| compound | symmetry | functional | remark | result | experiment |
|---|---|---|---|---|---|
| MnNb2O6 | Pbcn | PBE+D3 | D3 may have made this false | spin moment of Mn 3.98 μB | - |
| CoCO3 | R-3c | HSE06+D3 | D3 may have made this false | energy of formation -1.6 eV per atom | formation enthalpy -723 kJ/mol, or -1.5 eV/atom |
| tetragonal zircon BiVO4 | I41/amd | r²SCAN+D3 | - | isotropic shear modulus 37.9 GPa; isotropic Young's modulus 104 GPa; isotropic Poisson's ratio 0.366; elastic constant C11 216 GPa; elastic constant C12 47.4 GPa; elastic constant C13 92.7 GPa | - |
| beta-pyrochlore KO6Os2 | - | vdW-DF3-opt2 | - | energy of formation -1.3 eV per atom | - |